compound	symmetry	case	functional	remark	result
ordered InSe0.625S0.375	P3m1, #156	+0.75% shear deformation between [1-100] and [11-20]	PBE+D3(BJ)	-	nearest-neighbor distance averaged over all atoms 2.607 Å; smallest first-neighbour distance of selenium 2.640 Å; maximum distance from Se to its first-shell neighbors 2.645 Å
Co4F3Li3O4	I4/mmm, #139	+2% biaxial strain in (001), no Poisson relaxation	DFT-PBE	-	nearest-neighbor distance averaged over all atoms 2.037 Å; smallest first-neighbour distance of cobalt 2.048 Å; maximum distance from Co to its first-shell neighbors 2.293 Å
ordered SnS0.25Se0.375Te0.375	Pmm2, #25	lattice fixed to that of Pb8S2Se3Te3	DFT-PBE	-	nearest-neighbor distance averaged over all atoms 2.861 Å; avg. 1NN shell distance (Sn site) 3.152 Å
BiSbSeTe2	-	sheet, +0.5% biaxial strain in its plane	DFT-PBEsol	-	nearest-neighbor distance averaged over all atoms 2.967 Å; geometric thickness (center to center of the outermost atoms) 7.260 Å; smallest first-neighbour distance of tellurium 2.983 Å; maximum distance from Te to its first-shell neighbors 3.223 Å
ordered HfSSe0.5Te0.5	-	atomically thin sheet, in-plane εxx = εyy = -2.4%	DFT-PBEsol	-	nearest-neighbor distance averaged over all atoms 2.584 Å; geometric thickness (center to center of the outermost atoms) 3.364 Å; smallest first-neighbour distance of sulfur 2.494 Å; maximum distance from S to its first-shell neighbors 2.515 Å
CuO2Sn	-	atomically thin sheet, uniaxially strained in-plane by -1.2%, normal to a shortest lattice vector	DFT-PBE	-	nearest-neighbor distance averaged over all atoms 2.022 Å; geometric thickness (center to center of the outermost atoms) 1.552 Å; smallest first-neighbour distance of oxygen 1.938 Å; maximum distance from O to its first-shell neighbors 1.965 Å; in-plane transverse strain 0.604 %
MoS4V	P-3m1, #164	+1% [1-100] uniaxial strain, lateral dimensions fixed	PBE+D3(BJ)	-	nearest-neighbor distance averaged over all atoms 2.371 Å; smallest first-neighbour distance of vanadium 2.342 Å; maximum distance from V to its first-shell neighbors 2.353 Å
HfSi4C5	I-4	on the lattice of GeSi4C5	DFT-PBEsol	-	nearest-neighbor distance averaged over all atoms 1.880 Å; ⟨dNN⟩ (Hf site, 4-fold coordination) 2.105 Å
O2V	P4_2/mnm, #136	lattice fixed to that of SnO2	DFT-PBEsol	-	nearest-neighbor distance averaged over all atoms 2.035 Å; ⟨dNN⟩ (V site, 6-fold coordination) 2.064 Å
ZrTiTa2Si4	Pmm2	on the lattice of ZrTiV2Si4	DFT-r2SCAN	-	nearest-neighbor distance averaged over all atoms 2.522 Å; avg. 1NN shell distance (Ta site) 2.702 Å
ordered Cd0.6Zn0.4O	R-3m, #166	lattice fixed to that of Mg3Zn2O5	DFT-PBE	-	nearest-neighbor distance averaged over all atoms 2.110 Å; ⟨dNN⟩ (Cd site, 6-fold coordination) 2.212 Å
ordered WHfSe0.5S0.5Te3	Pm, #6	lattice fixed to that of W2Mo2SeSTe6	rev-vdW-DF2	-	nearest-neighbor distance averaged over all atoms 2.652 Å; ⟨dNN⟩ (Hf site, 6-fold coordination) 2.804 Å
CdHg2Zn3O6	Cm	+3% biaxial strain in the (100) plane, other dimensions held	DFT-PBEsol	-	nearest-neighbor distance averaged over all atoms 2.072 Å; smallest first-neighbour distance of cadmium 2.191 Å; maximum distance from Cd to its first-shell neighbors 2.239 Å
quartz-type GeO2	-	-	DFT-PBE	doubtful	nearest-neighbor distance averaged over all atoms 1.780 Å; ⟨dNN⟩ (Ge site, 4-fold coordination) 1.782 Å
C2VW	P3m1, #156	lattice fixed to that of TaWC2	DFT-PBEsol	-	nearest-neighbor distance averaged over all atoms 2.031 Å; ⟨dNN⟩ (V site, 4-fold coordination) 2.026 Å
In2S3	R-3m, #166	+1.5% biaxial strain in (0001), no Poisson relaxation	PBE+D3(BJ)	-	nearest-neighbor distance averaged over all atoms 2.600 Å; smallest first-neighbour distance of indium 2.538 Å; maximum distance from In to its first-shell neighbors 2.850 Å
ordered Zr0.5Hf0.5N	P-6m2, #187	lattice fixed to that of ZrTiN2	DFT-PBEsol	-	nearest-neighbor distance averaged over all atoms 2.190 Å; ⟨dNN⟩ (Hf site, 6-fold coordination) 2.186 Å
Cl4Cs6O	R-3c, #167	+2% biaxial strain in (0001), no Poisson relaxation	DFT-PBE	-	nearest-neighbor distance averaged over all atoms 3.143 Å; smallest first-neighbour distance of cesium 2.886 Å; maximum distance from Cs to its first-shell neighbors 2.886 Å
ordered Si0.5Ge2.5N4	Pm, #6	+2.4% biaxial strain in (001), no Poisson relaxation	DFT-PBEsol	-	nearest-neighbor distance averaged over all atoms 1.841 Å; smallest first-neighbour distance of silicon 1.760 Å; maximum distance from Si to its first-shell neighbors 1.824 Å
SnO	-	sheet, on the lattice of PbO	DFT-r2SCAN	-	nearest-neighbor distance averaged over all atoms 2.104 Å; geometric thickness (center to center of the outermost atoms) 2.581 Å; ⟨dNN⟩ (Sn site, 4-fold coordination) 2.301 Å
cubic perovskite MoO3Pb	Pm-3m, #221	lattice fixed to that of BaMoO3	DFT-PBE	-	nearest-neighbor distance averaged over all atoms 2.201 Å; ⟨dNN⟩ (Pb site, 12-fold coordination) 2.874 Å
GaIn2LuO6	R3, #146	lattice fixed to that of ScIn2GaO6	DFT (LDA)	-	nearest-neighbor distance averaged over all atoms 2.013 Å; ⟨dNN⟩ (Lu site, 6-fold coordination) 2.166 Å
monoclinic HNaO	-	+2% biaxial strain in (001), no Poisson relaxation	DFT-PBEsol	-	nearest-neighbor distance averaged over all atoms 1.416 Å; smallest first-neighbour distance of hydrogen 0.978 Å; maximum distance from H to its first-shell neighbors 0.978 Å
ordered Hf0.25Zr0.75S2	P1, #1	-2.4% [100] uniaxial strain, lateral dimensions fixed	DFT-PBE	-	nearest-neighbor distance averaged over all atoms 2.538 Å; smallest first-neighbour distance of zirconium 2.495 Å; maximum distance from Zr to its first-shell neighbors 2.694 Å